* CSn2SiO8 (P3m1): SevenNet-0 (machine-learned potential) (remark: without LO-TO splitting) highest-frequency Γ mode without LO–TO splitting 1171 cm^-1
* Cd2Mg6S5Se3 (P3m1): PBEsol+D3(BJ) computed band gap 1.3 eV